Computed values

A neutral Si-site vacancy in Sc3NiSi3 (space group C2/m) (under Si-rich conditions, 4i site with fractional coordinates 0.38, 0, 0.92) was studied in r2SCAN meta-GGA, where its formation energy equals 2.63 eV.